We ran transition-state theory on r2SCAN+rVV10 on the reaction N-H* + MoOCl4 → N-MoOCl3* + HCl on TiN(111) capped with a complete NH layer in place of the next N layer (A = 0.93 nm², P = 10 Pa) (remark: this method missed its lab check on sticking probabilities; crowded by its periodic images; its electronic state is in doubt; the adsorbed molecule is an ion; the path was followed in a higher electronic state; the saddle may be that of another motion) and found that its log10 of the net rate per site in s⁻¹, ignoring competing reactions (150 °C) is -13.1, its log10 of the net rate per site in s⁻¹, ignoring competing reactions (250 °C) is -7.9, its log10 of the net rate per site in s⁻¹, ignoring competing reactions (350 °C) is -4.4 and its log10 of the net rate per site in s⁻¹, ignoring competing reactions (450 °C) is -1.8.
When the reaction HfCl4 → HfCl3* + Cl* at a full inhibitor layer of benzotriazole (bound by benzotriazole + OH* → C6H4N3* + H2O; 4.2 per nm²), less one molecule per cell, on amorphous HfO2 with 6.7 OH per nm² (1.19 nm² cell, gas at 10 Pa) is calculated with transition-state theory on HSE06-D3(BJ)//r2SCAN+rVV10 (remark: not checked against measurements; from a constrained structure, not a true saddle; one patch of a glass that a learned potential made; other bonds change too; the product can fall back, so it assumes a further step that takes 1 s; the top may be a constrained point on the way into the layer; with estimated vibrations), the log10 of the net rate per site in s⁻¹, ignoring competing reactions (150 °C) is 2.5, the log10 of the net rate per site in s⁻¹, ignoring competing reactions (250 °C) is -0.3 and the log10 of the net rate per site in s⁻¹, ignoring competing reactions (350 °C) is -2.4.
We ran transition-state theory on optB88-vdW//r2SCAN+rVV10 on the reaction NiCp2 → Ni(C5H5)* + C5H5* (NiCp2 = bis(cyclopentadienyl)nickel) at a full inhibitor layer of (dimethylamino)trimethylsilane (bound by SiMe3(NMe2) → SiC5H14N* + ½ H2; 1.9 per nm²) on clean ruthenium (0001) surface (A = 1.57 nm², P = 10 Pa) (remark: not checked against measurements; from a constrained structure, not a true saddle; the inhibitors move aside, over an unknown barrier; the top may be a constrained point on the way into the layer; with estimated vibrations) and found that its log10 of the net rate per site in s⁻¹, ignoring competing reactions (150 °C) is -3.5, its log10 of the net rate per site in s⁻¹, ignoring competing reactions (250 °C) is -3.0 and its log10 of the net rate per site in s⁻¹, ignoring competing reactions (350 °C) is -2.6.
We ran transition-state theory on optB88-vdW//r2SCAN+rVV10 on the reaction O-H* + Si(NCO)4 → O-Si(NCO)3* + HNCO at a full inhibitor layer of (dimethylamino)trimethylsilane (bound by SiMe3(NMe2) + H* → SiC3H9* + C2H7N; 0.7 per nm²) on methylated amorphous SiO2 with 2.8 Si-CH3/nm² and 1.4 OH/nm² (model of SiOCH) (A = 1.45 nm², P = 10 Pa) (remark: not checked against measurements; one patch of a glass that a learned potential made; the slab may have a lower form; with estimated vibrations) and found that its log10 of the net rate per site in s⁻¹, ignoring competing reactions (150 °C) is -12.9, its log10 of the net rate per site in s⁻¹, ignoring competing reactions (250 °C) is -11.0 and its log10 of the net rate per site in s⁻¹, ignoring competing reactions (350 °C) is -9.6.